the gas-phase reaction ZnCl(NH2) → ZnCl + NH2 by a collision-limit estimate on CCSD(T)//PBE0-D3(BJ) (remark: not checked against measurements) → log10 of the upper limit to the high-pressure-limit rate constant (s⁻¹) at 200 °C -21.6, log10 of the upper limit to the high-pressure-limit rate constant (s⁻¹) at 300 °C -14.8, log10 of the upper limit to the high-pressure-limit rate constant (s⁻¹) at 400 °C -10.0
two-atom system of uncharged Nb and I in free space, zero of energy at infinitely separated atoms, lowest electronic state obtained by scalar-relativistic ωB97M-V (remark: not checked against measurements) → V(r = 2.4 Å) -2.888 eV
dissociation of adsorbed CF<sub>2</sub> into adsorbed CF and F on Ru(0001) by rev-vdW-DF2 → d(F–C) at the transition state for the bond being cleaved 1.75 Å, ν<sub>imag</sub> of the transition state (magnitude, slab frozen) 301 1/cm, Q<sub>ads</sub>^TS (Bader, net) -0.69 e, ZPE difference between transition state and initial state -0.03 eV
W(110) + (2×1)-O(3-fold hollow) at θ = 1/2, reaction Hf(NMe2)4 → C8H23HfN4* + H* (by C-H scission, on the surface's metal atoms; Hf(NMe2)4 = tetrakis(dimethylamido)hafnium), lateral cell area: 1.13 nm² by rev-vdW-DF2//r2SCAN+rVV10 (remark: not checked against measurements) → reaction energy from the separated reactants to the adsorbed products -2.18 eV
two-atom system of uncharged Co and Nb in free space, CM-frame energies, classical scattering off the repulsive wall of the lowest electronic state found by scalar-relativistic CCSD(T) (remark: not checked against measurements; less sure, as one determinant describes the pair poorly) → momentum-transfer cross section at 100 eV 3.57 Å², momentum-transfer cross section at 300 eV 2.33 Å², momentum-transfer cross section at 1000 eV 1.35 Å², momentum-transfer cross section at 3000 eV 0.719 Å²
Ir(CH<sub>3</sub>NC(CH<sub>3</sub>)NCH<sub>2</sub>)(CO)<sub>2</sub> on the mixed Al/Ir termination of IrAl(110) by rev-vdW-DF2 → d<sub>max</sub>(Ir-C) within the adsorbate 2.06 Å, C–O bond length in the adsorbate 1.19 Å
aqueous conversion of [In(C6H4O2)(H2O)4]⁺ (octahedral, singlet, ligand bound by 2 phenolic O) to [In(C6H5O2)(OH)(H2O)4]⁺ (octahedral, singlet, ligand bound by 1 phenolic O, protonated at phenolic O), balanced by liquid water; ligand, in any protonation state: catecholate by ωB97M-V/SMD//B3LYP-D4 with no outer waters (remark: not checked against measurements) → ΔG⦵ at 25 °C 21.4 kJ mol⁻¹
α-cristobalite SiO<sub>2</sub>(101) with single silanols (one OH per surface Si) at 4.9 per nm², reaction O-AlMeCl* + H2O → O-AlCl(OH)* + CH4 (co-reactant's ligand exchange; following O-H* + AlMe2Cl → O-AlMeCl* + CH4; the grafted Al is bonded to one O and one OH of the surface), 1.63 nm² slab cell by transition-state theory on ωB97M-V//r2SCAN+rVV10 with a CCSD(T) cluster correction (remark: r2SCAN+rVV10 missed its lab check on barriers) → log10(k/s⁻¹) from the adsorbed state at 400 °C 2.7
organosilicate glass (SiCOH) with two methyl groups to three Si (modelled as Si27C18O45H54), one H2 molecule, at one cell's lowest site, centred 3.07 Å from the nearest atom of the undisturbed glass, closest contact H to O 2.88 Å, at rest by r2SCAN+rVV10 (remark: the glass is a bond-switching model) → guest harm. vib. freq. (highest, glass fixed) 4360 1/cm, 2nd highest harmonic eigenfrequency of the guest with the glass immobilised 210 1/cm, 3rd highest guest harmonic frequency in the frozen-host approximation 150 1/cm, 4th highest harmonic frequency from the guest-only partial Hessian 140 1/cm
the reaction CH3CH2OH* → CH3CHOH* + H* on Mo(110) precovered with 5.3 Br per nm², 1.12 nm² cell by harmonic transition-state theory on rev-vdW-DF2 (remark: this method missed its lab check on clean surfaces' barriers; the layer rearranges into a higher form than its reference, and a lower one may exist; the barrier may be too high, as the path starts above the reactants' lowest state) → log10 k<sub>fwd</sub> (s⁻¹) at 200 °C 3.7, log10 k<sub>fwd</sub> (s⁻¹) at 300 °C 5.0, log10 k<sub>fwd</sub> (s⁻¹) at 400 °C 6.0, lg(k<sub>rev</sub>/s⁻¹) at 300 °C, site-normalised, unit coverages 5.9
a-InZnO (In:Zn = 1:2), O atom (bonded to 1 In and 3 Zn at 1.99 to 2.20 Å), melt-quench model no. 2, without defects by r2SCAN (remark: such values missed their lab check; a learned potential made the glass) → NQCC C_Q for ¹⁷O -3.32 MHz, η (EFG) 0.45
CdTe [F-43m, cubic], Br substituting for Te at the (111) coherent twin boundary, rotation twin, q = +1 by r2SCAN (remark: not checked against measurements) → dopant segregation energy at the site closest to the fault plane, taken from the side of the polar fault with the lower dopant energy, negative values meaning segregation is favored -0.010 eV
gas-phase reaction AlMe3(OH2) → AlMe3 + H2O by ωB97M(2)//PBE0-D3(BJ) (remark: this method missed its lab check) → BDE_298 63.9 kJ mol⁻¹
amorphous indium gallium zinc oxide with an atomic ratio of In:Ga:Zn = 1:3:6, O atom (bonded to 1 In and 3 Zn at 1.94 to 2.13 Å), melt-quench model no. 1, without defects by r2SCAN (remark: such values missed their lab check; a learned potential made the glass) → NQCC C_Q for ¹⁷O -1.93 MHz, η (EFG) 0.56
O-O dimer formed by self-trapped holes (peroxide, defect charge +2) in an amorphous oxide with cation ratio In:Ga:Zn = 2:1:2, on atoms within a few Å of an O site at the top of the valence band, originally bonded to Zn at 1.97 Å, Zn at 2.01 Å, In at 2.12 Å, In at 2.15 Å, Fermi level at the conduction band minimum, against the perfect film by HSE06 (relaxed in HSE06) (remark: a learned potential made the glass; not checked against measurements, and a related check on crystals missed; one site in one model) → formation energy at charge +2 3.68 eV
electrode reaction [Ru(OH)<sub>3</sub>(H<sub>2</sub>O)<sub>3</sub>]⁺ + e⁻ = [Ru(OH)<sub>3</sub>(H<sub>2</sub>O)<sub>3</sub>] in aqueous solution by r2SCAN-D4/SMD//B3LYP-D4 with no outer waters and a literature proton hydration energy (remark: the same calculation in ωB97M-V/SMD missed its lab check; the method's mean absolute error on like measurements is 0.26 V) → standard reduction potential E° versus the standard hydrogen electrode -0.06 V
a-GaZnO (Ga:Zn = 1:5), Zn atom (bonded to 3 O; to 4 O without the defect; 1.96 Å from the defect) at an O vacancy (charge 0; the missing O was bonded to 4 Zn; nearest metals Zn at 1.5 Å, Zn at 1.7 Å, Zn at 2.0 Å, Zn at 2.1 Å and Zn at 2.8 Å) by r2SCAN (remark: such values missed their lab check; a learned potential made the glass) → C_Q(⁶⁷Zn) 24.0 MHz, η (EFG) 0.84
gas-phase reaction MoEt4 → MoEt3 + Et by r2SCAN-D4//PBE0-D3(BJ) → BDE_298 233.8 kJ mol⁻¹
amorphous-phase InGaZnO<sub>4</sub>, Ga atom (bonded to 5 O; 3.92 Å from the defect) at an O vacancy holding two H (charge 0; as two H on metals; the missing O was bonded to 1 In and 2 Ga; nearest metals Ga at 2.0 Å, Ga at 2.0 Å, In at 2.4 Å, Zn at 2.9 Å and Zn at 3.0 Å) by LAK on r2SCAN geometries (remark: such values missed their lab check; a learned potential made the glass) → C_Q(⁷¹Ga) 20.4 MHz
amorphous indium gallium zinc oxide with an atomic ratio of In:Ga:Zn = 2:2:1, Zn atom (bonded to 6 O at 1.99 to 2.37 Å), melt-quench model no. 3, without defects by r2SCAN (remark: such values missed their lab check; a learned potential made the glass) → C_Q(⁶⁷Zn) 18.9 MHz, η (EFG) 0.49
gaseous Cu(CO)3, name: tricarbonylcopper by ωB97M-V//ωB97X-D3(BJ) → weight of C-centered 2p orbitals in the relaxed anion's excess-electron orbital 64 %, weight of O-centered 2p orbitals in the relaxed anion's excess-electron orbital 23 %, fraction of the relaxed anion's excess-electron orbital outside the occupied free-atom shells 13 %, r<sub>rms</sub> (added-electron orbital, anion at its optimized geometry) 2.4 Å
organosilicate glass (SiCOH) with 25% of its bridges as Si-CH2-Si (Si32C16O48H32 model), one triplet O2 molecule, one cell's permeation bottleneck, inside a 8 Si/2 C/6 O ring, center 2.11 Å from the nearest original glass atom position, tightest contact 2.23 Å from O to H by PBE0-D3(BJ) on r2SCAN+rVV10 geometries (remark: not checked against measurements; the glass is a bond-switching model; the search can miss sites where the gas takes an electron or reacts) → permeation barrier (highest point on the lowest-barrier path through the glass, relative to the free gas) 0.74 eV, E<sub>TS</sub> − E<sub>min</sub> for diffusion (TS: highest point of the easiest path through the glass, min: lowest-energy site) 0.97 eV
gas-phase [Si(CH<sub>3</sub>)<sub>3</sub>(OCH<sub>3</sub>)···Si(OOH)(OSiH<sub>3</sub>)<sub>3</sub>]‡ transition state en route to Si(CH<sub>3</sub>)<sub>3</sub>(OOSi(OSiH<sub>3</sub>)<sub>3</sub>) + CH<sub>3</sub>OH, singlet path; second reactant: a molecular model of a hydroperoxide; surface modeled: silica by ωB97X-D3(BJ) → abs(ν<sub>imag</sub>) 238 1/cm, overall charge on the first reactant's atoms by Hirshfeld (stockholder) partitioning 0.23 e
I atom loss from the rearranged gas-phase GeOI⁺ ion to give GeO⁺ by ωB97M-V//ωB97X-D3(BJ) (remark: not checked against measurements; unsure, as CCSD(T) disagrees) → dissociation energy (T = 0 K) 2.89 eV